| Formula | Symmetry | System | Functional | Remark | Result |
|---|---|---|---|---|---|
| tantalum telluride Ta$_2$Te$_3$ | C2/m | - | optB86b-vdW | - | formation energy -0.3 eV/atom |
| La4O4Se3 | Amm2 | - | DD-r²SCANH with spin-orbit coupling | - | excess of the least direct gap over the band gap by DD-r2SCANH 0.01 eV |
| BaSb$_2$B$_2$O$_7$ | R32 | - | r2SCAN | - | formation energy -2.3 eV/atom |
| Ca$_2$Ni$_2$Cu intermetallic | Immm | - | r2SCAN | - | shear modulus 32 GPa; Young's modulus 84 GPa |
| Er6Ga2Al | Pnma | - | r²SCAN+rVV10 | - | formation energy -0.5 eV/atom |
| GaS2 | P-1 | - | r²SCAN+rVV10 | - | shear modulus 16 GPa; Young's modulus 39 GPa |
| titanium aluminum carbide Ti$_6$Al$_2$C | P$\bar{3}$m1 | - | r²SCAN, for the best-conducting or the mean polarisation | above a zero of ε1 at 0.65 eV that is too damped to count | energy of the lowest plasmon for the best-conducting or the mean polarisation 17.66 eV |
| CaTl$_2$Bi intermetallic | P4/mmm | gap: HSE06 | Meep, on r²SCAN+rVV10 | - | mask's difference in best focus between two pitches 16.4 nm; contrast of the mask's dense lines 93.1 % |